Calculated properties

- amorphous In-Ga-Zn oxide (In:Ga:Zn = 4:2:3), In atom (bonded to 5 O; 3.76 Å from the defect) at an O vacancy (charge +2; the missing O was bonded to 1 Ga and 2 Zn; nearest metals Zn at 2.0 Å, Ga at 2.1 Å, Zn at 2.3 Å, In at 3.5 Å and Ga at 3.6 Å): r2SCAN (remark: such values missed their lab check, which had only other elements; a learned potential made the glass) C_Q(¹¹⁵In) 265 MHz, quadrupolar asymmetry 0.75
- one W atom on free-standing monolayer graphene with a single C vacancy at 6% biaxial stretching: r2SCAN+rVV10 (remark: this method missed its lab check) maximum binding energy over all sites, relative to the free atom (positive = bound) 9.66 eV, transition-state energy for penetration relative to the free atom -8.17 eV, energy of the W atom at its global minimum site, bulk W as reference -1.30 eV, saddle-point energy for W permeation through the sheet, relative to bulk W 0.19 eV, ΔE at the most stable site, relative to an adatom on the defect-free sheet -8.44 eV, energy of the penetration transition state referenced to the adatom on the pristine sheet -6.96 eV
- a-Ta₂O₅ (4.7 OH/nm²), reaction HfI4 → HfI3* + I*, 1.27 nm² periodic slab model: r2SCAN+rVV10 (remark: not checked against measurements; one patch of a glass that a learned potential made; the slab has a lower form) energy of the adsorbed products relative to the separated reactants, with surface annealing -2.10 eV
- hexagonal MoC [P6̄m2], Cu on the C site: optB86b-vdW on r2SCAN geometries (remark: not checked against measurements) Cu impurity formation energy, referenced to bulk Cu and diamond 5.46 eV